According to DFT (PBEsol), random substitution of rhodium by bromine in Rh (Fm$\bar{3}$m, no. 225) (2.9 defects per 100 lattice sites) has a g(E$_{F}$), electronic density of states per atom at the Fermi level of 1.2 states/(eV atom).
At the r2SCAN meta-GGA level, an unsupported Ø 0.82 nm nanowire with [10$\bar{1}$0] axial orientation, made of TaSi$_{2}$ (P6$_{2}$22, no. 180) (Ta$_{10}$Si$_{20}$ per period, 30 atoms in total) shows a g(E$_{F}$), electronic density of states per atom at the Fermi level of 0.473 states/(eV atom).